When SnGe3S2TeSe (#8) is calculated with DFT-r2SCAN (remark: doubtful: it includes the strain energy of another functional's geometry), the formation energy per atom is -0.2 eV atom⁻¹.

When Cs2AlF5 (cesium pentafluoroaluminate) (#123) is calculated with RPA@r²SCAN, the formation energy per atom is -3.5 eV atom⁻¹.

We ran vdW-DF2 on LaPd4Al2 (#139) and found that its formation energy per atom is -0.8 eV atom⁻¹.

We ran DFT-r2SCAN on Ta4IrCo (P4/mcc) and found that its formation energy per atom is -0.3 eV atom⁻¹.

Experimentally, NiMoO4 (C2/m) has a formation enthalpy of -251.3 kcal/mol (298 K). When alpha-nickel molybdate is calculated with r²SCAN+rVV10, the formation energy per atom is -1.9 eV atom⁻¹.

We ran DFT (LDA) on Cs2TiClBr5 (#107) (remark: doubtful: it includes the strain energy of another functional's geometry) and found that its formation energy per atom is -1.9 eV atom⁻¹.

We ran DFT-PBEsol on Hf2MoO6 (#12) and found that its formation energy per atom is -2.9 eV atom⁻¹.

We ran DFT-r2SCAN on URuB4 (#65) and found that its formation energy per atom is -0.5 eV atom⁻¹.

We ran SG4 on Sc5GeSe2S3 (#12) (remark: doubtful: it includes the strain energy of another functional's geometry) and found that its formation energy per atom is -1.7 eV atom⁻¹.

We ran DFT-HSE06 on Hf3NbC2Si2 (#156) (remark: doubtful: it includes the strain energy of another functional's geometry) and found that its formation energy per atom is -0.8 eV atom⁻¹.

We ran DFT-HSE06 on InGa4P4As (#160) and found that its formation energy per atom is -0.4 eV atom⁻¹.

We ran DFT-HSE06 on Sr6SiSn2 (#189) (remark: doubtful: it includes the strain energy of another functional's geometry) and found that its formation energy per atom is -0.6 eV atom⁻¹.

We ran DFT-r2SCAN on Fe3AlInSi3 (#2) and found that its formation energy per atom is -0.1 eV atom⁻¹.

We ran r²SCAN+D3(BJ) on V3Te2 (#139) and found that its formation energy per atom is -0.2 eV atom⁻¹.

We ran DFT (LDA) on TaMoS2Se2 (#10) (remark: doubtful: it includes the strain energy of another functional's geometry) and found that its formation energy per atom is -0.9 eV atom⁻¹.

We ran MS-B86bl on NbSn (Cmcm) (remark: doubtful: it includes the strain energy of another functional's geometry) and found that its formation energy per atom is -0.2 eV atom⁻¹.

In experiments on TlCl (Pm-3m), the formation enthalpy is -204.1 kJ/mol, or -1.058 eV/atom (298 K). When TlCl (thallium chloride) (#225) is calculated with DFT-HSE06, the formation energy per atom is -1.1 eV atom⁻¹.

When Hf6CoPd2 (Amm2) is calculated with DFT-HSE06 (remark: doubtful: it includes the strain energy of another functional's geometry), the formation energy per atom is -0.3 eV atom⁻¹.

When Al2InSi3C3N3 (#157) is calculated with WC, the formation energy per atom is -0.6 eV atom⁻¹.

In the lab, Zn3N2 (Ia-3) shows a formation enthalpy of -5.4 kcal/mol, or -0.0468 eV/atom (298.15 K). We ran r²SCAN+D4 on cubic zinc nitride (remark: doubtful: it includes the strain energy of another functional's geometry) and found that its formation energy per atom is -0.1 eV atom⁻¹.

We ran DFT-r2SCAN on zircon-type gadolinium vanadate and found that its formation energy per atom is -3.3 eV atom⁻¹.

When an ultrathin sheet of TiP2O6F2 (#164) (1 layer thick) is calculated with rVV10, the formation energy per atom is -2.6 eV atom⁻¹.

When Sc4Pd2AuIn (#166) is calculated with DFT-r2SCAN, the formation energy per atom is -0.8 eV atom⁻¹.

We ran DFT-r2SCAN on SrAgCrTe3 (#11) and found that its formation energy per atom is -0.8 eV atom⁻¹.